Simulation summary

We ran r²SCAN+rVV10 on the reaction La* + 3 F* + 3 HCl(g) → La vacancy + LaCl3(g) + 3 HF(g) at a top La atom (originally bonded to 9 F) on LaF3(0001) (1.33 nm² cell) (remark: this method missed its lab check on which materials etch) and found that its net reaction energy per atom removed is 6.46 eV.

When the reaction Sn* + 4 F* + 3 Sn(acac)2(g) → Sn vacancy + SnF(acac)3(g) + 3 SnF(acac)(g) at a top Sn atom (originally bonded to 6 F) on SnF₄(001) slab (1.65 nm² supercell) is calculated with HSE06-D3(BJ)//r²SCAN+rVV10 (remark: r2SCAN+rVV10 missed its lab check on which materials etch), the net reaction energy per atom removed is 3.17 eV.